## Si (silicon), Cr_i-Al_Si associate, charge +1, spin 2, about Cs symmetry, nucleus: Cr with 1 Al at 2.48 Å and 9 Si at 2.53 to 2.83 Å, part of the defect and with the most spin
PBEsol on HSE06 geometries results
remark: transition-metal guests' couplings missed their lab check; the orbital term is left out, and may be large
A_iso(⁵³Cr): 14.5 MHz
b(⁵³Cr) (hyperfine convention A∥ = a_iso + 2b): -2.36 MHz